Calculated properties

compound & symmetry & system & method & distance from the Au atom to its nearest neighbour, Ge (charge -3) [Å] & displacement of the Au atom from the lattice site (charge -3) [Å] \\
\hline
Ge4SeS3 & P-1 & Au on Ge's site, an ordered alloy, on the 2i site with 2 S + 1 Se neighbours at a mean 2.48 Å & r2SCAN+rVV10 & 2.50 & 0.64 \\